Simulation summary

Mg1 Pb1 S1 Se1 in Pmm2, no. 25 / WC / theoretical lowest direct bandgap: 1.678 eV
Ga1 Mn1 Pt2 in Fm3̄m, no. 225 / PBEsol / DOS within ~0.2 eV of EF: 0.506 states/eV per atom / average band velocity magnitude at EF: 6.196 10⁵ m/s / spin polarization around the Fermi energy: -17.58 % / highest spin moment of any atom: 3.592 Bohr magnetons